Computed values

VNiGe in P21/m, (110) surface, 11.3 Å film by r2SCAN meta-GGA => density of states within about 0.2 eV of the Fermi level 0.790 states/eV per atom
tetragonal ordered Mg0.375Cd0.375Zn0.25Se in P-4, No. 81, V_Cd[0] (site 2 of 2), 32-atom supercell, referenced to the pure elements by DFT (PBEsol) (remark: doubtful) => defect formation energy 3.50 eV
hexagonal Mo2NbTiN4 in P-6m2, No. 187 by r2SCAN+SOC => density of states within about 0.2 eV of the Fermi level 0.401 states/eV per atom
(001) orthorhombic Pd4Pt5 surface in Immm, No. 71, thickness t = 17.5 Å by EAM (force field) => surface energy 2.14 J/m²
Heusler GaNi2V, Mo_V, 1 out of 8 by MACE-MPA-0 (machine-learned potential) => substitution energy 0.90 eV
Ca2Ir2GaAl in C2/c, (001) surface, 8.3 Å film by DFT (PBEsol) => surface energy 1.27 J/m²
MnB3 in C2/m by HSEsol => volume 7.3 Å³ per atom
W6Se3S in Amm2 by r2SCAN+rVV10 => volume 17.6 Å³ per atom